Simulation summary

Cs2Cu2Cd2Se3S (Cm), +2.25% uniaxial strain along [100]; DFT (PBEsol); energy difference ΔE with respect to the unstrained lattice: 0.960 meV atom⁻¹; applied uniaxial stress (σ > 0 for tension): 0.490 GPa
Fe3UB2 (#191), +1.5% biaxial strain in the (0001) plane; M06-SX; D(E) averaged from about 0.2 eV below to about 0.2 eV above E_F: 0.135 states/eV per atom
Sn3HfS3Se5 (P3m1); r2SCAN+rVV10; formation energy: -0.78 eV per atom
Fe7Mn (#229); AM05; net spin moment: 2.00 μB per atom
Fe2BiScO6 (#146), spins ferromagnetic; HISS; largest atomic spin magnetic moment: 4.070 μB
COS (carbonyl sulphide) (#160), at 1.5 GPa; r2SCAN+D3(BJ); electron effective mass m*: 1.49 m_e
In2AuAg3Ba3 (#8); DFT-LDA; calculated band gap: 0.00 eV
In5GaNAs5 (Cm); LAK; D(E) averaged from about 0.4 eV below to about 0.4 eV above E_F: 0.084 states/eV per atom